DFT results

Manganese dissolved at low concentration in D024 Pd₃Zr was studied in r²SCAN (remark: it replaces Zr; with a chemical potential of -2.91 eV for the replaced atom), where its heat of solution from its element equals -1.81 eV.
A pair made of a N-for-O substitution and an O vacancy in hexagonal La₂O₃ (P3̄m1, #164) was studied in HSE06 (remark: N_O–v_O(+6) has rearranged away from the named sites; N_O–v_O(+6) may not be converged; N_O(+4) may not be converged; a level of N_O–v_O may be missing), where its binding energy (positive if they attract) (N_O(+4) + v_O(+2) → N_O–v_O(+6)) equals -0.58 eV.
Within r²SCAN, Ga₂P₄Sr₃ (C2/c, #15) is found to have an energy above hull of 0.0 meV/atom, a cohesive energy of 3.79 eV/atom and a density of 3.89 g/cm³. In experiments on it, the density is 3.931 g/cm³ (monoclinic, single crystal, 200 K, X-ray density).
the BaGe₃Pt(001) surface (I4mm, #107) (top layer Pt, then 2 Ge) was studied in r²SCAN, where its work function equals 5.0 eV.
Tellurium dissolved at low concentration in orthorhombic perovskite O₃RuSr was studied in r²SCAN (remark: it replaces Ru), where its heat of solution at saturation equals 1.44 eV and its change of volume equals 5.9 Å³ per solute atom.
the Ge₂Ir₂La(101) surface (P4/nmm, #129) (top layer half a layer of La, then IrGe) was studied in r²SCAN, where its work function equals 3.0 eV.
Within r2SCAN with HSE06 band edges, antisite Ca on the Mg sublattice in CaMgO₇P₂ (P1̄, #2) (growth conditions most conducive to defect formation) (remark: further charges may be stable) is found to have a formation energy with Fermi level in mid gap of 0.35 eV.
The (110) surface of Cs2TaCl6 (Fm-3m) (ending in 2 Cl over Cs2TaCl2) was studied in r2SCAN+rVV10, where its moment within spheres of topmost atoms (Ta) equals 0.53 μB.